Calculated properties

DFT (r2SCAN) run on CoMn3 (Immm) (remark: the magnetic order is undecided) finished: net magnetization = 0.00 μB/atom
DFT (r2SCAN) run on BiGdSb4 (P21/m) finished: net magnetization = 0.00 μB/atom
DFT (r2SCAN) run on C4HfNTa4 (I4/m) finished: net magnetization = 0.00 μB/atom
DFT (r2SCAN) run on As2CaCu (P4/nmm) finished: net magnetization = 0.00 μB/atom
r2SCAN+rVV10 run on As2CuIn3Se2 (Pm) finished: net magnetization = 0.00 μB/atom
r2SCAN+rVV10 run on RaAg2SnTe4 (I222) finished: net magnetization = 0.00 μB/atom
DFT (r2SCAN) run on CsLuO2 (P63/mmc) finished: net magnetization = 0.00 μB/atom
DFT (r2SCAN) run on CoGeNaO4 (P21/m) finished: net magnetization = 0.00 μB/atom
DFT (PBE) run on Ge3In2La4Pt (Immm) finished: net magnetization = 0.00 μB/atom
r2SCAN+rVV10 run on ordered Ba0.5Sr0.5Au2O2 (I-4m2) finished: net magnetization = 0.00 μB/atom
DFT (PBE) run on LiCoAs (P4/nmm) finished: net magnetization = 0.00 μB/atom
r2SCAN+U run on cesium tetrachlorochromate(II) (C2/c) finished: net magnetization = 0.00 μB/atom
DFT (r2SCAN) run on B5CHf3 (P-62m) finished: net magnetization = 0.00 μB/atom
r2SCAN+U run on cobalt hexafluorozirconate (P-1) finished: net magnetization = 0.38 μB/atom
DFT (r2SCAN) run on sodium arsenide (P63cm) finished: net magnetization = 0.00 μB/atom
DFT (r2SCAN) run on ReCoSi (Ama2) finished: net magnetization = 0.14 μB/atom
hybrid DFT (HSE06) run on Al2H8Sr (C2/m) finished: net magnetization = 0.00 μB/atom
r2SCAN+rVV10 run on LaNiO3 (R-3c) finished: net magnetization = 0.00 μB/atom
DFT (r2SCAN) run on Mg2O7STe (P1) finished: net magnetization = 0.00 μB/atom
DFT (PBE) run on sodium thioantimonate (R3c) finished: net magnetization = 0.00 μB/atom
DFT (r2SCAN) run on NiAs-type titanium monotelluride (P63/mmc) (remark: the magnetic order is undecided) finished: net magnetization = 0.06 μB/atom
r2SCAN+U+rVV10 run on Cr5Li13O18 (P-1) finished: net magnetization = 0.19 μB/atom
r2SCAN+rVV10 run on I6Li3Lu (C2) finished: net magnetization = 0.00 μB/atom
r2SCAN+rVV10 run on CuLuSe3Sr (Cmcm) finished: net magnetization = 0.00 μB/atom